Computed values

We ran DFT (LDA) on As substituting for Se in Pt3Nb2S8Se2 [P-3m1] (1-in-6 replacement) and found that its density of states within about 0.4 eV of the Fermi level is 0.363 states/eV per atom.

When S substituting for N (next to 6 Nb) in Nb3Ta2HfN6 [P-6m2] (1-in-24 replacement) is calculated with BEEF-vdW, the density of states within about 0.4 eV of the Fermi level is 0.241 states/eV per atom.